ScHfNiSi2 in C2/m by r²SCAN → unscreened plasma energy of free electrons 3.11 eV, least unscreened plasma energy over polarisations 2.91 eV, lowest plasmon 17.92 eV, sunlight absorbed by an opaque piece 49 %, daylight through a 10 nm film 26 %, width of hyperbolic range 0.00 eV
CsLiZnCl4 in P21/m by r2SCAN+rVV10 → volume 26.2 Å³ per atom
TlNiO3 in Pnma by HSE → calculated band gap 0.00 eV
WO$_{2}$F$_{2}$ in Pmc2$_{1}$ by HSE → calculated least direct gap 4.80 eV, calculated band gap with spin-orbit coupling 3.76 eV, calculated least direct gap with spin-orbit coupling 4.77 eV